Within PBEsol + harmonic transition-state theory on rescaled r2SCAN geometries and vibrations, interstitial Cl ($\mathrm{Cl_{i}}$) diffusion in Al1 Ni3 (Pm-3m) (under 1 bar each of HCl and H2, as if the solution stayed dilute and no compound formed) (remark: not checked against measurements; run without spin, though r2SCAN would give the crystal moments; the small cell strains the interstitial, raising its energy; the small cell strains the saddle, raising its energy) is found to have a log10 of the permeability in atoms/(m s) (100 °C) of -61.5, a log10 of the permeability in atoms/(m s) (400 °C) of -26.3 and a log10 of the permeability in atoms/(m s) (800 °C) of -9.8.
Within LC-ωPBE-D3(BJ)/SMD//B3LYP-D4, the breaking of the Ga-O bond in a cluster model of Ga$_2$O$_3$, GaF$_2$(H$_2$O)-OGa(OH)$_2$(H$_2$O), on reaction with HCl in the aqueous phase (3 further explicit waters, etchant at 1 mol/L, its parts already together, a path on which the metal first binds the new group) (remark: this method missed its lab check; the metal has fewer neighbors than in many solids, so may react far more easily than its film; the metal may hold too few waters; ωB97M-V's barriers on metals are below measured ones; forms with a further bridge, which can be much lower, were left out) is found to have a Gibbs energy barrier at 25 °C (largest rise from the reactants or any minimum reached first) of 32.3 kJ/mol and a log10 of the Eyring rate per bond in s⁻¹ (25 °C, 1 mol/L of preassociated etchant) of 7.1.
Within r2SCAN meta-GGA, a $\mathrm{Sr_{Zr}}$-$\mathrm{C_{O}}$ pair in monoclinic ZrO$_2$ (charge -2, on the O site with 4 Zr at 2.15 to 2.27 Å, atom: O with 2 Zr at 1.96 to 2.07 Å and 1 Sr at 2.35 Å, 2.3 Å from the defect) is found to have a Bader charge of O (ground state) of -1.28 e and a change in the Bader charge of O (from the perfect crystal) of 0.02 e.
An O atom (bonded to 1 In, 1 Ga and 2 Zn; 3.86 Å from the defect) at interstitial H (charge -1; as a hydroxyl; nearest metals Zn at 2.4 Å, Ga at 2.5 Å, In at 2.6 Å, Zn at 2.7 Å and Zn at 2.7 Å) in amorphous In-Ga-Zn oxide (In:Ga:Zn = 1:4:1) was studied in r2SCAN meta-GGA (remark: such values missed their lab check; a learned potential made the glass; it may ionize in a larger cell; metals trap two of the electrons, and in HSE06 such forms are almost never as stable as charge +1; the sign means little, as η is near 1), where its quadrupole coupling C_Q of ¹⁷O equals -1.59 MHz and its field-gradient asymmetry η equals 0.98.
Within RPBE//rev-vdW-DF2, the reaction 1/2 [Cu(Me-amd)]2(g) → Cu(s) + CH3CHNCH3(g) + HCN(g) + 1/2 H2(g) (Me-amd: N,N'-dimethylacetamidinate) (remark: this method missed its lab check, putting depositions too far uphill) is found to have a reaction free energy with each gas at 1 bar (200 °C) of -0.77 eV, a reaction free energy with each gas at 1 bar (300 °C) of -1.09 eV and a reaction free energy with each gas at 1 bar (400 °C) of -1.40 eV.
A $\mathrm{N_{O}}$-$\mathrm{N_{O}}$ pair in beta-Ga$_2$O$_3$ (charge +2, at a 3-fold site of O, Ci symmetry, local vibrational mode: the only one, mainly a stretch of N-N) was studied in HSE06 at r2SCAN's lattice (remark: its lab check passed, but had no case like this), where its harmonic wavenumber equals 1643 cm-1.
A Ga atom (bonded to 4 O at 1.78 to 1.86 Å) in amorphous In-Ga-Zn oxide (In:Ga:Zn = 2:3:1) (defect-free, quenched sample 8) was studied in HSE06 on r2SCAN geometries (remark: such values missed their lab check; a learned potential made the glass), where its quadrupole coupling C_Q of ⁷¹Ga equals 20.1 MHz.
Ta(NMe2)5 adsorbed on Ge(100)-(2×1), with one OH and one H on each dimer, and every OH on the same side of the row (coverage 0.78 per nm², intact) was studied in rev-vdW-DF2//r2SCAN+rVV10 (remark: not checked against measurements; at best metastable, as a reacted form is lower in r2SCAN+rVV10), where its adsorption energy (negative if bound) equals -0.78 eV.
Within r2SCAN meta-GGA, the $\mathrm{Cr_{La}}$ defect in hexagonal La$_2$O$_3$ (net spin 1 μB at charge +2 and 2 μB at charge +1) (remark: such energies were too low in their lab check) is found to have a vertical emission energy if radiative (electron capture at charge +2) of 2.07 eV and a vertical photoionization energy (electron release from charge +1) of 4.21 eV.
C on O's site with added H near the interface of amorphous SiO2 on amorphous InGaZnO4 (model 2) (1.9 Å into the amorphous InGaZnO4 from interface 1) was studied in r2SCAN meta-GGA (remark: one site in one model; one charge is only metastable; the glass itself may hold the carrier; the passivant doesn't stay bonded at the defect; includes a wider rearrangement of the stack; an unsure charge correction; its depth differs with its charge; the same calculation in HSE06 missed its lab check), where its transition level above valence band of amorphous InGaZnO4 (+7/+5) equals 2.32 eV and its transition level above valence band of amorphous InGaZnO4 (+7/-1) equals 1.92 eV.
Within r2SCAN+rVV10, AlN (wurtzite), Ca content 25% and Sn content 25% of cation sites (stress-free, one quasi-random Al24Ca12Sn12N48 cell) (remark: the same calculation in HSE06 missed its lab check) is found to have a computed band gap (counting any defect levels) of 0.73 eV.
The $\mathrm{S_{i}}$ defect in Al2 Au1 (Fm-3m) (most stable site, S takes a site of Au and pushes that atom out, S next to 4 Al, host Au displaced off the lattice sites, S taken from H2S with release of H2) was studied in RPBE on rescaled r2SCAN geometries (remark: not checked against measurements; the lowest interstitial has a host atom off its site, which may take a high barrier to reach; in the undisturbed crystal it would dissolve less, bind to vacancies more strongly and perhaps move faster), where its solution energy (without zero-point energy) equals 2.16 eV and its solution energy (with zero-point energy from r2SCAN) equals 2.06 eV.
A C atom (bonded to H and 2 C; one of 3 alike) of intact adsorbed pyridine on amorphous Al$_2$O$_3$ surface at a coverage of 7.2 F atoms per nm² (coverage 0.90 per nm²) was studied in r2SCAN ΔSCF on r2SCAN+rVV10 geometries (remark: not checked against measurements; one small patch, and a learned potential made the glass; the surface is metastable, as it has a lower form), where its core-level C 1s binding-energy shift (relative to C bonded to H and 2 C in gaseous pyridine, a mean over 3 such atoms) equals 1.24 eV, its initial-state part of the C 1s shift (relative to C bonded to H and 2 C in gaseous pyridine, a mean over 3 such atoms) equals 1.98 eV and its final-state (screening) part of the C 1s shift (relative to C bonded to H and 2 C in gaseous pyridine, a mean over 3 such atoms) equals -0.74 eV.
OH on clean 4H-SiC(11-20) (coverage 0.93 per nm², intact) was studied in r2SCAN+rVV10 (remark: this method missed its lab check), where its adsorption energy (negative if bound) equals -4.43 eV.
bulk InAs (F-43m) in which Ca substitutes for 6.25% of the In (N_Ca = 1.1×10²¹ cm⁻³) (periodic array of neutral dopants, at the undoped r2SCAN+rVV10 lattice, no spin-orbit coupling) was studied in TASK on r2SCAN geometries (remark: not checked against measurements), where its Fermi level below the valence band edge (undoped host with as many holes in jellium) equals 0.290 eV.
the reaction of the NH$_2$O⁻ anion with Ge(OH)$_3$–SiH$_3$ (model compound for SiGe) that cleaves the Ge–Si linkage in water (3 further explicit waters, etchant at 1 mol/L, associative path) was studied in ωB97M-V/C-PCM//B3LYP-D4 (remark: this method missed its lab check; B3LYP-D4 and ωB97M-V disagree, so the saddle may be misplaced; ωB97M-V's barriers for Ge and SiGe are far above those from measured etch rates), where its Gibbs energy barrier at 25 °C (largest rise from the reactants or any minimum reached first) equals 95.0 kJ/mol and its log10 of the Eyring rate per bond in s⁻¹ (25 °C, 1 mol/L of etchant) equals -3.8.
Within r2SCAN+rVV10//rev-vdW-DF2, the reaction Ir(EtCp)(chd)* → Ir(EtCp)* + chd* on Ir(111) precovered with 5.6 NH per nm² (1.61 nm² cell, chd: 1,3-cyclohexadiene) (remark: the same calculation in rev-vdW-DF2 missed its lab check on clean surfaces' barriers; the surface itself rearranges; counts from the reactant's rearranged layer; the top may be too high, as its layer is in a higher form than the reactant's; the search may have missed a lower arrangement of the layer; the clean surface's value is doubtful; DFT didn't follow the whole path; it binds differently on the clean surface) is found to have an energy of the transition state less that on the clean surface, both relative to the gas of 2.42 eV.
Within RPBE//rev-vdW-DF2, RuOF4 adsorbed on Ru(0001) precovered with 23.6 B per nm² (1.02 nm² cell) (remark: the same calculation in rev-vdW-DF2 missed its lab check on clean surfaces; it may split as it lands; the layer has a lower arrangement that the search missed; the search may have missed a lower arrangement of the layer; it binds differently on the clean surface) is found to have a change in adsorption energy from the clean surface (positive if weaker) of -0.75 eV.
Within r2SCAN meta-GGA, a free-standing 3.95 nm thick (110) film of OsSi (Pm-3m) (19 atomic layers, 300 K, current along [1-10]) (remark: not checked against measurements) is found to have a ballistic conductance per width of 17.9 G₀/nm, a ballistic conductance per cross-sectional area of 0.352 ×10¹⁵ S/m², a ratio to the bulk's ballistic conductance per area of 0.770 and a ratio to the bulk's conductivity (at the same constant relaxation time) of 0.528.
Within DD-r2SCAN, the $\mathrm{Ni_{Ti}}$ defect in rutile TiO$_2$ (P4$_2$/mnm) (net spin 1 μB at charge +1 and 0 μB at charge 0) (remark: one charge is never the lowest (negative U); the spin is unsure; the same atoms are lower as another defect; depends on the cell's size; the host itself traps this carrier about as well) is found to have a transition level above valence band (+1/0) of 0.46 eV and a transition level below conduction band (+1/0) of 3.02 eV.
Within r2SCAN molecular dynamics, the recoil ejection of Br from the surface of clean Al(110) + 1.1 Br/nm² (kick along the outward normal to the Br atom, which has 1 Br-Al bond to the surface and is outermost, 0.90 nm² cell at 0 K, one trajectory after a recoil of 3.392 eV) is found to have an angle of its flight from the normal (as the BrAl comes clear) of 1 degrees, a kinetic energy of its lateral motion (as the BrAl comes clear) of 0.00 eV, a kinetic energy of its rotation and vibration (as the BrAl comes clear) of 0.71 eV, a kinetic energy of the slab (as the BrAl comes clear) of 0.08 eV and a largest displacement in the slab (as the BrAl comes clear) of 0.15 Å.
The (110) surface of Pb (Fm-3m) (15.9 Å slab, relaxed in the 1×1 cell, cut between atomic planes 1.77 Å apart, for the Pb atom 1.43 Å below the outermost atom) was studied in r2SCAN meta-GGA, where its outward displacement from the bulk site equals 0.01 Å, its lateral displacement from the bulk site equals 0.00 Å, its Bader charge equals -0.03 e and its shortest Pb-Pb distance equals 3.376 Å.
a 6-layer stack of BN in Ab Bc Ca Ab Ca Bc stacking (sites lettered from the bottom, anions in capitals) was studied in optB86b-vdW (remark: not checked against measurements), where its computed band gap equals 3.96 eV.
The $\mathrm{Ir_{i}}$ defect in low quartz (SiO$_2$) (charge +2, spin 1/2, about C1 symmetry, nucleus: Ir with 5 O at 2.01 to 2.47 Å, part of the defect and with the most spin) was studied in DD-PBE0 on HSE06 geometries (remark: transition-metal guests' couplings missed their lab check; the orbital term is left out, and may be large; the isotropic part lacks core polarization), where its axial ¹⁹³Ir hyperfine coupling b (A∥ = a + 2b) equals 15.0 MHz.
Within LAK on r2SCAN+rVV10 geometries, Ge-doped 2H-WS$_2$ (P63/mmc) with 2.08% of S sites substituted (7.7×10²⁰ cm⁻³) (bulk layered crystal, periodic array of neutral dopants, at the undoped r2SCAN+rVV10 lattice, site symmetry 3m, no spin-orbit coupling) (remark: not checked against measurements) is found to have a computed band gap of the undoped host of 1.193 eV.
An N atom (bonded to 3 Si at 1.72 to 1.84 Å; 5.0 Å from the defect's centre; 2.9 Å into the amorphous Si3N4 from the other interface) at an N vacancy (charge +1; 4.2 Å into the amorphous Si3N4 from the interface) in a stack of Si$_3$N$_4$/Si(111) was studied in HSE06 ΔSCF (remark: atoms' shifts narrowly missed their lab check; one small model of the interface; atoms move off their sites), where its core-level N 1s binding-energy shift (relative to the mean line inside the amorphous Si3N4 without the defect) equals 1.39 eV.
Bi interstitial in a-TiB$_2$ (relaxed from the largest voids, mean over sites) was studied in r2SCAN meta-GGA (remark: this method missed its lab check; a learned potential made the glass; the glass settled further at some sites; an estimate, as the glass settled further at some sites; single hops understate the barrier to diffusion), where its solution energy at the easiest hop's saddle (against bulk Bi) equals 7.71 eV.
the reaction Ru(C6H6)(chd)* → Ru(C6H6)* + chd* on Al-terminated RuAl(100) precovered with 14.9 Al per nm² (1.61 nm² cell, chd: 1,3-cyclohexadiene) was studied in optB88-vdW//rev-vdW-DF2 (remark: the same calculation in rev-vdW-DF2 missed its lab check on clean surfaces' barriers; the barrier may be too high, as the path starts above the reactants' lowest state; the layer is metastable; no saddle, and the path may rise further), where its energy of the proposed path's top above the adsorbed reactant equals 3.11 eV and its energy of the proposed path's top relative to the gas-phase reactant equals 2.14 eV.
Within HSE06 hybrid DFT, the $\mathrm{Re_{In}}$ defect in bixbyite In$_2$O$_3$ (on the In site with 6 O neighbours at a mean 2.19 Å, net spin 1 μB at charge +3 and 2 μB at charge +2) is found to have a transition level above valence band (+3/+2) of 1.58 eV and a transition level below conduction band (+3/+2) of 1.03 eV.
Within RPBE, N1 Ti1 (Fm-3m) (in shear on (111) along [1-10], other stresses relaxed) (remark: not checked against measurements; in r2SCAN an instability sets in before the peak) is found to have an engineering shear strain at the peak stress of 24.5 %.
A $\mathrm{Ca_{Hf}}$-$\mathrm{C_{O}}$ pair in monoclinic HfO$_2$ (P2$_1$/c) (charge -1, spin 1/2, on the O site with 3 Hf at a mean 2.08 Å, about C1 symmetry, nucleus: O with 1 C at 1.47 Å and 3 Hf at 2.19 to 2.23 Å, 1.47 Å from the atom with the most spin) was studied in DD-PBE0 on HSE06 geometries, where its isotropic ¹⁷O hyperfine coupling a equals -9.68 MHz, its axial ¹⁷O hyperfine coupling b (A∥ = a + 2b) equals -11.3 MHz, its quadrupole coupling eQVzz/h of ¹⁷O equals -7.03 MHz and its net spin on the atom (in its Voronoi cell) equals 0.069 electrons.
Within HSE06 hybrid DFT, the $\mathrm{Cl_{O}}$ defect in cuprite (Cu$_2$O) (net spin 1 μB at charge 0 and 0 μB at charge -1, in a metastable form at charge 0) (remark: it has rearranged away from the named sites; one charge is never the lowest (negative U); one vibration describes it poorly; such values missed their lab check) is found to have a Huang Rhys factor (charge 0, from the geometry of charge -1) of 30, an effective phonon energy (charge 0, along the 0/-1 configuration coordinate) of 8 meV, a Huang Rhys factor (charge -1, from the geometry of charge 0) of 28, an effective phonon energy (charge -1, along the 0/-1 configuration coordinate) of 7 meV, an emission width at 0 K (electron capture at charge 0) of 0.13 eV and an emission width at 0 K (hole capture at charge -1) of 0.13 eV.